Calculated properties

SrMg2O3 (Immm) | PBEsol | calculated minimum direct band gap: 3.299 eV
Sr2Ir4InSb3 (P-4m2, tetragonal), neutral vacancy on the antimony sublattice (VSb) (5-fold site), 40-atom cell, from the pure elements | LDA (remark: doubtful: it includes the strain energy of another functional's geometry) | defect formation energy: 3.95 eV
NaAlPb2O6 (R3, rhombohedral) | r2SCAN | m_e*: 0.28 mₑ
ZrTiN2 (P-3m1, trigonal), (10-10) surface, 9.0 Å film | HSE06 | calculated E_gap: 0.00 eV
Y5SnSe4 (I4/m, tetragonal), (100) surface, 9.2 Å film | HSE06 (remark: doubtful: it includes the strain energy of another functional's geometry) | specific surface energy: 0.74 J m⁻²
Cr23C6 (Fm-3m), Be substituting for Cr (12-fold site), 1 in 23 | PBEsol | electronic density of states near the Fermi level (within about 0.4 eV): 0.828 states/eV per atom
CdZn2Se3 (Cc, monoclinic), (010) surface, 6.1 Å film | r2SCAN+D4 | electron affinity: 3.63 eV
Na2Al2SSe3 (C2, monoclinic), bromine-on-sulfur substitution (BrS), 1 in 6 | rev-vdW-DF2 (remark: doubtful: it includes the strain energy of another functional's geometry) | ΔE_sub: 1.88 eV
Y6Cu2Sn2SeS13 (P3, trigonal) | PBEsol | calculated maximum bandgap in the neighbourhood of the Fermi energy: 1.562 eV | calculated HOMO-LUMO gap: 1.562 eV
InAl5PAs5 (Cm) | TPSS (remark: doubtful: it includes the strain energy of another functional's geometry) | E_form: -0.45 eV per atom
Zr3Zn4In2 (C2/m, monoclinic) | PET-OMat-S (machine-learned potential) | lowest zone-center optical phonon frequency (negative if imaginary): 59.78 1/cm
Ag3Cu, slab cut parallel to the (0001) plane, about 9 Å thick | WC | electronic density of states near the Fermi level (within about 0.2 eV): 0.226 states/eV per atom
M'-LuTaO4 (P2/c, monoclinic), cerium-on-lutetium substitution (CeLu), 1 in 4 | HISS (remark: doubtful) | calculated maximum bandgap in the neighbourhood of the Fermi energy: 3.837 eV
6R-TaSe2 (R3m, rhombohedral), rhenium-on-tantalum substitution (ReTa) (site 2 of 2), 1 in 8 | r2SCAN+rVV10 | ΔE_sub: 1.10 eV
PdAu4Ag3 (I4/mmm, tetragonal), (100) surface, 10.1 Å film | vdW-DF-cx | work function Φ: 4.84 eV
Sc2Pd4ZnIn (R-3m, rhombohedral) | r2SCAN | electronic density of states near the Fermi level (within about 0.4 eV): 0.508 states/eV per atom